DFT results

According to PBE, Be1 N2 W1 (R3m, No. 160) has a volume of 9.0 Å³ per atom.
According to r²SCAN, B1 Lu1 S3 (R-3c, No. 167) (non-spin-polarized) has a volume of 20.9 Å³ per atom.